PET-OMAD-S (machine-learned potential) run on tetragonal Pb6CdTe7 (I4/mmm) finished: volume per atom = 32.6 Å³/atom
HSE06 hybrid DFT run on Ca2MgCo2 (Immm) (remark: doubtful: the run may have ended in a false, metastable or unconverged electronic or spin state; without LO-TO splitting) finished: highest optical phonon frequency at Γ = 241 cm-1
r2SCAN meta-GGA run on trigonal LuMn2Sb2 (P-3m1) finished: frequency of the lowest Γ-point optical mode (negative values denote imaginary frequencies) = 82.57 cm-1
HSE06 hybrid DFT run on La4Y2O9 (P-3m1) finished: theoretical smallest valence-to-conduction band gap at the same k-point = 5.405 eV